DFT results

## alpha-Al2O3 in R-3c, Zr-for-Al substitution adjacent to an interstitial H atom, charge -2, spin 1, about C3 symmetry, nucleus: Al with 6 O at 1.81 to 1.99 Å, 3.64 Å from the atom with the most spin, mean of 3 alike
r2SCAN on HSE06 geometries results
remark: the isotropic part lacks core polarization
isotropic ²⁷Al hyperfine coupling a: 11.0 MHz
axial ²⁷Al hyperfine coupling b (A∥ = a + 2b): 0.56 MHz

## wurtzite AlN in P63mc, S on N's site next to Zr on Al's site, charge +1, spin 1/2, about Cs symmetry, nucleus: Al with 4 N at 1.86 to 1.90 Å, 3.23 Å from the atom with the most spin, mean of 2 alike
r2SCAN on HSE06 geometries results
remark: the isotropic part lacks core polarization
isotropic ²⁷Al hyperfine coupling a: 6.81 MHz
axial ²⁷Al hyperfine coupling b (A∥ = a + 2b): 0.84 MHz